Task: estimate the RPBE//r²SCAN+rVV10 result for the etch step (*O)3Si(OH) + SF4(g) → (*O)3SiF + SF3(OH)(g) (SF4 replacing OH) on a-SiO2 surface, OH coverage 4.1 nm⁻² (initial first coordination shell of one Si: four O neighbors at 1.59, 1.61, 1.64, 1.65 Å, in-plane cell area 1.45 nm²) (remark: not checked against measurements; a better way to the gas may need less; one patch of a glass that a learned potential made; one site of one small amorphous model; the surface is metastable, as it has a lower form).
Answer: desorption energy of the gaseous product -0.44 eV

Task: estimate the DFT-HSE06 result for Ta_Mo point defect in suspended monolayer 2H-MoS2 (remark: such sites, shapes and spins missed their lab check).
Answer: distance from the Ta atom to its nearest neighbour, S (charge +1) 2.43 Å, Bader charge of the Ta atom (charge +1) 1.92 e, net spin moment (charge 0) 1 μB, distance from the Ta atom to its nearest neighbour, S (charge 0) 2.41 Å, Bader charge of the Ta atom (charge 0) 1.90 e and net spin moment (charge -1) 0.0 μB